compound  case  functional  remark  weakening of adsorption relative to the clean surface (positive if weaker) [eV]
NH₂ adsorbate on Ru(10-15) predosed with 0.6 p-cymene per square nanometre  1.69 nm² cell, cymene: p-cymene  optB88-vdW//rev-vdW-DF2  the same calculation in rev-vdW-DF2 missed its lab check on clean surfaces; the search may have missed a lower arrangement of the layer; the clean surface's cell may differ in width  0.04
HCO adsorbate on Ir(111) with a preadsorbed Me-amd density of 2.5 nm⁻²  1.61 nm² cell, Me-amd: N,N'-dimethylacetamidinate  RPBE//rev-vdW-DF2  the same calculation in rev-vdW-DF2 missed its lab check on clean surfaces; the clean surface's cell may differ in width  0.04
HCO* on PhEt-covered Mo(321) (1.2 PhEt nm⁻²)  1.67 nm² cell, PhEt: ethylbenzene  RPBE//rev-vdW-DF2  the same calculation in rev-vdW-DF2 missed its lab check on clean surfaces; the clean surface's cell may differ in width  0.00